First-principles data

* PbCl<sub>2</sub>F (I4/mmm): DFT-HSE06 theoretical density 3.785 g/cm^3, nearest-neighbor distance averaged over all atoms 2.345 Å, lattice parameter a 7.614 Å, lattice parameter c 8.993 Å, average nearest-neighbor distance for fluorine atoms 2.135 Å, average nearest-neighbor distance for chlorine atoms 2.498 Å
* ZrTaC (P2/m): DFT-r2SCAN theoretical density 10.17 g/cm^3, nearest-neighbor distance averaged over all atoms 2.207 Å, average distance from Zr to its 3 nearest neighbors 2.323 Å, average distance from Ta to its 3 nearest neighbors 2.173 Å